amorphous InGaZnO4 (cooled at 3 K/ps), Ga atom (bonded to 4 O; 3.95 Å from the defect) at an O vacancy (charge +2; the missing O was bonded to 2 In, 1 Ga and 1 Zn; nearest metals In at 2.3 Å, Zn at 2.4 Å, In at 2.4 Å, Ga at 2.7 Å and Zn at 3.2 Å) by DFT-r2SCAN (remark: not checked against measurements; a learned potential made the glass; without the cell's charged background, about 0.2 eV higher per unit of positive charge; with the core hole its sign may differ) => initial-state Ga 1s binding-energy shift (relative to its element's mean in the defect-free film) 0.01 eV, initial-state Ga 1s binding-energy shift (relative to the same atom without the defect) 0.02 eV
low quartz (SiO2), Hf–vacancy complex (Hf_Si–Va_O), charge -1, spin 1/2, about C1 symmetry, nucleus: Si with 3 O at 1.68 Å and 1 Hf at 2.62 Å, 2.62 Å from the atom with the most spin by DFT-HSE06 (remark: a lower, rearranged state exists; the isotropic part lacks core polarization) => principal ²⁹Si hyperfine value (smallest in size) 55.4 MHz, principal ²⁹Si hyperfine value (middle in size) 79.8 MHz, principal ²⁹Si hyperfine value (largest in size) 89.1 MHz